DFT results

formula	symmetry	case	functional	remark	result
Ge: the Ge(001) surface with 3 P and 3 H added, structure ce653b	-	-	PBEsol	-	energy from the start 0.15 eV
BaIrSi3	I4mm	(100) surface	DFT-PBE	-	work function 3.46 eV
Si: silicon with 2 Pd and 1 H added, in charge state +1, structure ab8bb4	-	-	PBEsol	-	energy from the start -0.42 eV
Si, doped with 10^20 cm⁻³ B, grown at 1200 °C with 10^−2.5 bar of hydrogen, annealed at 400 °C	-	-	r2SCAN	an upper limit	log10 of the compensating charge per cm³ 12